{"formula": "MgO", "case": "Li–vacancy defect pair (LiMg–VMg), most stable configuration of each charge state", "xc": "DFT-HSE06", "remark": "the supercell may bias an open shell's anisotropy; not checked against measurements", "biaxial strain coefficient of the defect formation energy ((001) plane, tensile positive), lowest value over all orientations, charge state -1, Fermi energy at the valence-band edge [meV/%]": -38, "biaxial strain coefficient of the defect formation energy ((001) plane, tensile positive), highest value over all orientations, charge state -1, Fermi energy at the valence-band edge [meV/%]": -27, "strain sensitivity of the defect formation energy under [110] uniaxial tensile stress, signed minimum over orientations (q = -1, Fermi level at VBM) [meV/%]": -22, "maximum strain derivative of the defect formation energy over orientations, uniaxial tension along [110], charge state -1, Fermi level at the VBM [meV/%]": -4}
{"formula": "oxygen vacancy with incorporated hydrogen near the interface between amorphous Al₂O₃ and the amorphous InGaZnO₄ beneath it", "case": "2.0 Å into the a-Al₂O₃ from interface 1", "xc": "DFT-r2SCAN", "remark": "one site in one model; a metastable level in HSE06; the passivant doesn't stay bonded at the defect; its depth differs with its charge; the same calculation in HSE06 missed its lab check", "E_t − E_v (+2/+1), a-InGaZnO₄ [eV]": 0.82}
{"formula": "WAlB MAB phase", "xc": "DFT-PBEsol", "remark": "not checked against measurements", "λ_e-ph": 0.256, "electron–phonon transport coupling parameter λ_tr for current along a": 0.251, "transport electron-phonon coupling constant λ_tr along b": 0.272, "λ_tr along the c axis": 0.247, "logarithmic mean phonon energy, ω_log [meV]": 23.8}
{"formula": "the gas-phase dissociative ionization e⁻ + WOCl4(OMe2) → WCl4(OMe2) + O⁺ + 2 e⁻", "xc": "r2SCAN-D4//ωB97X-D3(BJ)", "remark": "not checked against measurements", "thermochemical threshold at 0 K [eV]": 19.98}